First-principles data

When MgMn<sub>3</sub>SeTe<sub>3</sub> (C2) is calculated with WC, the calculated band gap is 1.1 eV.
When Zn<sub>3</sub>SSe<sub>2</sub> (I-4m2) (+2.4% (001) biaxial strain) is calculated with PET-MAD-S 1.6+D3(BJ) (machine-learned potential), the total energy per atom referenced to zero strain is 6.149 meV per atom and the average in-plane stress (σ<sub>xx</sub> + σ<sub>yy</sub>)/2 (tensile > 0) is 1.892 GPa.
When BaPdZn2Si (I4mm) (+4.5% shear strain between [110] and [001]) is calculated with SevenNet-l3i5 (machine-learned potential), the total energy per atom referenced to zero strain is 3.907 meV per atom and the shear stress τ is 1.299 GPa.
When Ca<sub>2</sub>Cu<sub>4</sub>Te<sub>3</sub>Se (Cm) is calculated with SevenNet-l3i5+D3(BJ) (machine-learned potential), the minimum optical phonon frequency ω<sub>min</sub> at the Γ point (imaginary modes negative) is 17.96 cm^-1.
When unstrained PtCoO2 (delafossite, R-3m) is measured, the highest zone-centre phonon is 728 cm⁻¹ (A1g, highest of Raman-active modes only, Raman scattering). We ran HSE06 on PtCoO2 (R-3m) (+3% biaxial strain in the (10-10) plane, other dimensions held) (remark: without LO-TO splitting) and found that its highest phonon wavenumber at q = 0 (without LO–TO splitting) is 690 cm^-1.
When CuZnAs (P6<sub>3</sub>mc) (+2.4% (11-20) biaxial strain) is calculated with r²SCAN+D4, the density of electronic states g(E) within roughly 0.2 eV on either side of the Fermi level is 0.064 states/eV per atom.
We ran HSE06 on InGa<sub>5</sub>AlSb<sub>7</sub> (R3m) and found that its calculated minimum direct band gap is 0.632 eV.
When antifluorite Rb<sub>2</sub>Te (Fm-3m) is calculated with HSE06, the calculated minimum direct band gap is 2.853 eV.